When Rh₂ZnIn (P4/mmm) is calculated with PET-OMat-S (machine-learned potential), the atomic volume is 15.3 Å³ per atom.
We ran HSE06+BSE on TiP₂O₆F₂ (P3̄) and found that its binding energy E_bind of the lowest momentum-direct exciton is 1.658 eV, its E_opt (first bright exciton) is 3.368 eV and its RI at 589 nm (incl. excitons) is 1.829.
When θ-Al₂O₃ (C2/m) (+2.4% [100] uniaxial strain, lateral dimensions fixed) is calculated with DD-PBE0, the computed band gap E_g is 7.77 eV. In the lab, unstrained Al2O3 (θ, C2/m) shows a band gap of 7.4 eV.
When ordered Mg₀.₂₅Cd₀.₂₅Zn₀.₅S (R3m) is calculated with DFT-PBEsol, the atomic volume is 21.3 Å³ per atom.